low-density amorphous InGaZnO4 (5.24 g/cm³), O atom (neighbours Zn at 2.03 Å (which has 4 O), Ga at 2.13 Å (5 O), In at 2.23 Å (6 O), In at 2.29 Å (6 O)), no defects, quench #5, broadening = 1 eV, energy calibrated to expt. ZnO peak
functional: r2SCAN with a full core hole
remark: such values missed their lab check; a learned potential made the glass
oxygen K-edge photoabsorption onset (defined by σ reaching 0.25 Mb): 531.59 eV
normalized first moment of the O K-edge XAS spectrum over 528–548 eV: 538.01 eV
O K-edge XAS peak position (1st of 2 peaks): 534.0 eV
absorption peak position E_peak at the O K edge (peak 2 of 2): 537.6 eV

indium gallium oxide (amorphous, 2 In per 1 Ga), O atom (of a hydroxyl; neighbours Ga at 1.91 Å (which has 5 O), In at 2.32 Å (6 O); H at 0.973 Å; 0.97 Å from the defect) at interstitial H (charge +1; as a hydroxyl; nearest metals Ga at 2.4 Å, In at 2.7 Å, Ga at 2.8 Å, Ga at 3.0 Å and In at 3.2 Å), 1 eV line broadening, absolute energy scale set by the measured peak of ZnO
functional: r2SCAN with half a core hole
remark: such values missed their lab check; a learned potential made the glass
oxygen K-edge photoabsorption onset (defined by σ reaching 0.25 Mb): 533.76 eV
normalized first moment of the O K-edge XAS spectrum over 528–548 eV: 539.96 eV
O K-edge XAS peak position (1st of 2 peaks): 537.9 eV
absorption peak position E_peak at the O K edge (peak 2 of 2): 542.6 eV

indium gallium oxide (amorphous, 1 In per 2 Ga), O atom (neighbours Ga at 1.81 Å (which has 4 O), In at 2.05 Å (5 O), In at 2.22 Å (7 O)), no defects, quench #6, broadening = 1 eV, energy calibrated to expt. ZnO peak
functional: r2SCAN with a full core hole
remark: such values missed their lab check; a learned potential made the glass
oxygen K-edge photoabsorption onset (defined by σ reaching 0.25 Mb): 531.60 eV
normalized first moment of the O K-edge XAS spectrum over 528–548 eV: 538.74 eV
O K-edge XAS peak position (1st of 4 peaks): 533.7 eV
absorption peak position E_peak at the O K edge (peak 2 of 4): 535.9 eV
photon energy at the 3rd of 4 O K-edge absorption maxima: 539.5 eV
4th peak energy in O K-XANES (of 4 peaks): 546.1 eV